First-principles data

| compound | case | method | remark | mean electronic dielectric constant |
|---|---|---|---|---|
| polar orthorhombic Hf0.5Zr0.5O2 (space group Pca2_1) with 6.25% of the cations replaced by Gd and 6.25% by Ta | zero pressure, one Hf14Zr14Gd2Ta2O64 SQS | r²SCAN+rVV10 | not checked against measurements | 4.92 |